DFT results

BLYP gives Ba2YCu3O7 in Pmmm a magnetic moment of 0.00 μB/atom.
r2SCAN+U predicts that braunite Mn7SiO12 has a magnetic moment of 1.45 μB/atom.
AM05 gives orthorhombic MgCr2O4 (magnesium chromite) in No. 63 (remark: in its own antiferromagnetic order) a magnetic moment of 0.00 μB/atom.
r2SCAN+rVV10 gives orthorhombic Gd4GaSbS9 in No. 41 (remark: in its own antiferromagnetic order) a magnetic moment of 0.00 μB/atom.
r2SCAN+D3 predicts that orthorhombic intermetallic GdPd in No. 63 has a magnetic moment of 3.71 μB/atom.
HSEsol gives D03 Fe3Ga a magnetic moment of 2.19 μB/atom.
OFR2 predicts that tetragonal V5Ge3 (vanadium germanide) in No. 140 has a magnetic moment of 0.00 μB/atom.
vdW-DF3-opt2 predicts that cubic intermetallic ThRh3 in No. 221 has a magnetic moment of 0.00 μB/atom.